Simulation summary

Crystal; Space group; System; Functional; Mean distance to the nearest neighbour [Å]; Distance between the film's outermost nuclei [Å]; Shortest distance between two atoms [Å]
HfTiC2; P4/mmm; (110) surface, 6.7 Å film; DFT-PBEsol; 2.181; 4.549; 2.092
MnFeB8; P2/m; (110) surface, 7.5 Å film; DFT-PBE; 1.737; 6.093; 1.628